1. Nb3 O9 Sc1 (space group P2_1/m), (1 0 2) slab: r2SCAN meta-GGA surface energy γ 0.90 J m-2
2. C2 Dy1 K1 O6 (space group C2/c): r²SCAN+rVV10 cell volume per atom 12.7 A^3/atom
3. Ce6 O12 Sc1 (space group R-3), (0001) slab: r2SCAN meta-GGA surface energy γ 0.86 J m-2
4. Ba1 Sn3 Zn1 (space group I4mm): linear response in r²SCAN λep (r2SCAN) 0.58
5. Au3 Ca2 Ga2 (space group Cmcm), (0 1 0) slab: DFT (PBEsol) vacuum work function 4.31 eV
6. Ag2 B1 In1 S4 (space group I-4): HSE06 hybrid DFT net magnetization 0.00 μB/atom
7. As1 Ga1 In1 P1 (space group R3m), temperature: 300, mass of: P, mass: 74.9: Boltzmann equation in r²SCAN+rVV10, with P's mass set to 74.9 Tr(κph)/3 at T = 300 K from the phonon Boltzmann equation at the r2SCAN level, with one atomic species assigned a different mass 18.47 W/(m·K), lattice thermal conductivity along the most conductive direction at 300 K (BTE, r2SCAN, atomic mass of one element changed) 19.11 W/(m·K), κ_lat along the lowest-conductivity axis (T = 300 K, BTE, r²SCAN, mass of one atomic species changed) 17.17 W/(m·K), lattice thermal conductivity anisotropy κ_max/κ_min at 300 K with one element's mass changed (BTE, r2SCAN) 1.11, mean phonon thermal conductivity of the isotopically pure crystal at 300 K from the Boltzmann transport equation in r2SCAN, with the mass of one element altered 18.58 W/(m·K), r²SCAN BTE mode-averaged phonon linewidth normalized by frequency at 300 K with mass substitution on one element 0.77 %
8. La2Sc2Ga2O (space group I4/mmm): r2SCAN meta-GGA (remark: without scattering by electrons; metallic, and in good metals electrons carry most of the heat; the lattice part leaves out scattering by electrons, so may be too high) BTE-calculated LTC along the a axis at 300 K using r2SCAN 8.52 W/(m·K), lattice thermal cond. κ_latt ∥ b (T = 300 K, r2SCAN, Boltzmann eq.) 8.52 W/(m·K), lattice thermal conductivity along [001] at 300 K obtained by solving the BTE with r2SCAN force constants 3.64 W/(m·K), isotropic average of the lattice thermal conductivity tensor at 300 K without isotopic disorder (phonon Boltzmann equation, r2SCAN meta-GGA) 6.91 W/(m·K), lattice thermal conductivity along the most conductive direction at 300 K (BTE, r2SCAN) 8.52 W/(m·K)